According to SevenNet-l3i5 (machine-learned potential), LaBiO2Se (P2_1/m, #11) (remark: without LO-TO splitting) has an ω_max(Γ) of 419 cm-1. At the r2SCAN meta-GGA level, NaAg2BiBr6 (R3) shows a lattice constant a of 7.267 Å and a c of 19.81 Å. According to HSEsol, perovskite CsCaH3 has a mean atomic volume of 18.9 Å³/atom. According to r2SCAN meta-GGA, a (100)-oriented surface of BaGa2Ge2 (I4/mmm, #139) (4.5 Å thick layer) has a ⟨d_NN⟩ of 2.797 Å, a slab thickness between the outermost nuclei of 2.761 Å and a shortest nearest-neighbor distance of 2.646 Å. At the PET-OMat-S (machine-learned potential) level, a (10-10)-oriented surface of LaScPt2Ge2 (P-3m1, #164) (11.3 Å thick layer) shows a surface energy γ of 1.48 J/m2. According to r2SCAN meta-GGA, a (110)-oriented surface of CaYPt2 (Fm-3m, #225) (12.1 Å thick layer) (remark: doubtful) has an electronic DOS in a window of about ±0.2 eV centered on the Fermi energy of 0.549 states/eV per atom. According to r²SCAN+SOC, a neutral vanadium-site vacancy (site 1 of 2) in ZrV3C4 (R-3m, #166) (32 atoms per supercell) has an electronic DOS in a window of about ±0.4 eV centered on the Fermi energy of 0.410 states/eV per atom. According to DFT (PBEsol), a (110)-oriented surface of IrRhZnAl (F-43m, #216) (10.5 Å thick layer) has an electronic DOS in a window of about ±0.2 eV centered on the Fermi energy of 0.412 states/eV per atom. At the DFT (PBEsol) level, the (100) surface of HfZrAg (P4/nmm) (4.6 Å film) shows a surface energy γ of 1.82 J/m2. According to HISS+SOC, a (11-20)-oriented surface of PtB (P-3m1, #164) (6.1 Å thick layer) has a WF of 5.12 eV. At the DFT (PBEsol) level, the (11-20) surface of Cr2AlC (R3m) (5.6 Å film) shows a ⟨d_NN⟩ of 2.052 Å, a slab thickness between the outermost nuclei of 4.317 Å and a shortest nearest-neighbor distance of 1.864 Å. According to PET-OMAD-S (machine-learned potential), Sn2Ge3SeTe4 (R3m, #160) has a second-order elastic constant C44 of 34.58 GPa, a Poisson's ratio ν_H in the Hill approximation of 0.250, an aggregate compressional wave velocity V_P of 3.271 km/s, a speed of sound (shear waves, polycrystal) of 1.889 km/s and a Debye temperature from elastic constants of 208.1 K.